{"compound": "Co(OH)2", "space_group": "P212121", "measured": "Co(OH)2 (pink, P-3m1): formation enthalpy = -539.7 kJ/mol (298.15 K)", "method": "DFT-r2SCAN", "E_form [eV/atom]": -1.04}
{"compound": "V2Si2O9", "space_group": "P-3m1, No. 164", "method": "DFT-PBE", "E_form [eV/atom]": -2.50}
{"compound": "barium copper oxide BaCu2O4", "space_group": "Cmmm, No. 65", "method": "DFT-r2SCAN", "E_form [eV/atom]": -1.45}
{"compound": "potassium gadolinium copper selenide KGd2CuSe4", "space_group": "Cmcm, No. 63", "method": "r²SCAN+rVV10", "E_form [eV/atom]": -1.74}
{"compound": "Pb3Bi2Si3O12", "space_group": "P21", "method": "DFT-r2SCAN", "E_form [eV/atom]": -2.10}
{"compound": "cobalt nickel silicide CoNiSi4", "space_group": "P4/mmm, No. 123", "method": "DFT-r2SCAN", "E_form [eV/atom]": -0.42}
{"compound": "YBO3", "space_group": "Pnma, No. 62", "method": "DFT-r2SCAN", "E_form [eV/atom]": -3.33}
{"compound": "NaSbSe2", "space_group": "P-1, No. 2", "method": "r²SCANh", "E_form [eV/atom]": -0.73}